Calculated properties

CsNi(SeO4)2 [R-3]
functional: r2SCAN+U
distance to the next valence band of its spin: 0.15 eV

In6Te7 [P21/m, no. 11]
functional: r2SCAN+rVV10
band centre from the Fermi level (filled shells, Te 5p): -2.54 eV

Zn4Pd5Mn [P4/mmm, no. 123]
functional: r2SCAN
remark: metallic, and in good metals electrons carry most of the heat
bulk over shear modulus: 2.42
longitudinal sound speed: 4.93 km/s
transverse sound speed: 2.54 km/s
mean sound speed: 2.85 km/s
Debye temperature: 351 K
minimum lattice thermal conductivity: 0.96 W/(m K)

CsMnPO3F3 [P21]
functional: r2SCAN+U
bulk modulus: 34 GPa

TiP2Se6 [R3]
functional: r2SCAN+rVV10
mean Bader charge (Ti): 1.72 e
mean Bader charge (P): 0.40 e
mean Bader charge (Se): -0.42 e

Al3LaSi2 [P6/mmm, no. 191]
functional: r2SCAN
bulk modulus: 86 GPa

strontium manganese diphosphate [P21/c, no. 14]
functional: r2SCAN+U shifted to the HSE06 gap
refractive index at long wavelengths: 1.63
electronic permittivity: 2.67
refractive index at 589 nm: 1.65
birefringence at long wavelengths: 0.015
birefringence at 589 nm: 0.015
Abbe number: 72

SnZnSrF6 [P312, no. 149]
functional: r2SCAN
energy above hull: 151 meV/atom
cohesive energy: 4.25 eV/atom
density: 4.41 g/cm³
formation energy with spin-orbit coupling: -2.932 eV/atom

δ-gadolinium disilicate [Pnma, no. 62]
functional: r2SCAN
mean Bader basin volume (Gd): 14.5 Å³
mean Bader basin volume (Si): 2.8 Å³
mean Bader basin volume (O): 15.8 Å³

Ca(VO)2(PO4)2 [Fdd2]
functional: r2SCAN+U
Curie Weiss temperature: 8.3 K

Nb4C2BiS [P-6m2, no. 187]
functional: r2SCAN
states at the Fermi level: 0.51 per eV per atom

Au3MoTi4 [P4/mmm, no. 123]
functional: r2SCAN
plasma frequency: 3.89 eV
rms Fermi velocity: 3.36 ×10⁵ m/s
resistivity times mean free path: 12.5 ×10⁻¹⁶ Ω m²
lowest plasma frequency: 2.84 eV
highest plasma frequency: 4.31 eV
resistivity times mean free path along best axis: 10.7 ×10⁻¹⁶ Ω m²